First-principles data

fcc Ru (001), 15.1 Å film by PBEsol => work function 5.02 eV [lab value: Ru (P63/mmc): work function = 5.52 eV ((001) face)]
AuCu3-type Sn$_3$La (111), 5.5 Å film by PW91 => work function 3.63 eV